Formula  Space group  Method  Result
calcium nickel germanide (CaNiGe)  P2₁/c  r2SCAN  magnitude of CQ(Ni) 6.48 MHz; highest-frequency Ni NQR line 3.43 MHz; electric field gradient (EFG) Vzz at germanium nuclei -10.1 ×10²¹ V/m²; EFG asymmetry parameter η at the Ge site 0.99; magnitude of CQ(Ge) 47.9 MHz; highest-frequency Ge NQR line 7.30 MHz
Sc12Cr5C15  P-62m  r2SCAN  intraband plasma frequency 1.65 eV; square root of the mean-square Fermi velocity 2.35 ×10⁵ m/s; ρλ 44.3 ×10⁻¹⁶ Ω m²; lowest plasma frequency ωp 1.23 eV; largest principal plasma frequency 2.28 eV; product of resistivity and electron mean free path along the most favourable axis 22.9 ×10⁻¹⁶ Ω m²